First-principles data

[DD-r²SCANH] CdF6Hf (#225): calculated min. direct gap = 12.15 eV
[DFT-HSE06] 15R-SiC (R3m), +0.8% uniaxial strain along [11-20]: calculated min. direct gap = 4.259 eV, energy difference ΔE with respect to the unstrained lattice = 1.007 meV/atom, axial stress under uniaxial loading (tensile positive) = 3.901 GPa [measured: unstrained SiC (cubic, F-43m): smallest direct gap 6.0 eV (300 K)]